Calculated properties

crystal & case & method & remark & theoretical minority-channel C p gap-level centroid, E − E$_{VBM}$ [eV] & theoretical minority-spin C p in-gap band minimum relative to the VBM [eV] & theoretical upper edge of the minority-spin C p in-gap level relative to the VBM [eV] & occupation of the in-gap C p level in the minority-spin channel [%] & localisation on C of the minority-spin C p defect level in the gap [%] \\
\hline
heavily carbon-doped AlN (P63mc, 2.78% of the aluminum replaced, 1.3×10²¹ dopant atoms/cm³) & neutral dopant superlattice, lattice fixed at the undoped r2SCAN value, C$_s$ site, without SOC & HSE06 on r2SCAN geometries & not checked against measurements & 5.46 & 5.37 & 5.51 & 0.0 & 45 \\